Task: estimate the DFT-r2SCAN result for chalcopyrite BCuSe2 (110) (slab thickness = 7.4 Å).
Answer: ionization potential 5.23 eV

Q: What does r2SCAN+rVV10+SOC give for Sb-site Pb (Pb_Sb) (3-fold site) in orthorhombic antimony sulfide (substitution level 1/16) (remark: doubtful: it includes the strain energy of another functional's geometry)?
A: The substitutional energy is 0.34 eV.

Task: estimate the SevenNet-l3i5 (machine-learned potential) result for AlNbO7Sc2 (Cm).
Answer: G_Hill 41.87 GPa, Hill Young's modulus E_H 113.0 GPa, ν_H 0.350, longitudinal sound speed in the polycrystalline material 7.094 km s⁻¹, aggregate shear-wave velocity V_S 3.412 km s⁻¹ and Debye temperature from elastic wave velocities 479.6 K

Task: estimate the r2SCAN0 result for Sb substituting for Hg (site 2 of 2) in MgHgZnS3 (P3m1) (1 in 6).
Answer: theoretical energy gap between occupied and unoccupied states 0.000 eV